| formula | case | functional | remark | NQCC C_Q for Ga-71 [MHz] |
|---|---|---|---|---|
| amorphous-phase InGaZnO4 | Ga atom (bonded to 4 O; 3.60 Å from the defect) at interstitial H (charge +1; as a hydroxyl; nearest metals Zn at 2.4 Å, Ga at 2.5 Å, In at 2.8 Å, In at 2.9 Å and Zn at 2.9 Å) | LAK on r2SCAN geometries | such values missed their lab check; a learned potential made the glass; includes a lasting rearrangement of the glass | 27.2 |